Simulation summary

Ca2PtN2 (calcium platinum nitride) (space group I4/mmm, #139) was studied in DFT-r2SCAN, where its nearest-neighbour bond length d(Pt–N) equals 1.91 angstrom and its nearest-neighbour bond length d(Ca–N) equals 2.42 angstrom.
Gd3ScO6 (gadolinium scandium oxide) (space group R-3, #148) was studied in DFT-r2SCAN (remark: without LO-TO splitting), where its highest Γ-point phonon frequency equals 616 cm-1.
Within DFT-r2SCAN, ZnMgSeS (space group P3m1, #156) is found to have a P_s of 55.2 μC/cm², an upper-bound estimate of the polarization reversal barrier E_b of 132 meV/atom, a polar double-well depth (upper bound) of 132 meV/atom, an upper bound on the ideal switching field of 30.9 MV/cm and an energy of the nonpolar reference structure relative to the polar phase of 132 meV/atom.
scandium digermanide (ScGe2) (space group I41/amd, #141) was studied in DFT-r2SCAN, where its ħω_p equals 5.1 eV, its rms Fermi velocity equals 0.68 ×10⁶ m/s, its logarithmic average phonon frequency ω_log equals 17 meV, its α²F(ω)/ω-weighted RMS phonon energy equals 20 meV, its λ⟨ω²⟩ equals 200 meV² and its phonon energy ħω where cumulative λ(ω) reaches λ/2 equals 17 meV.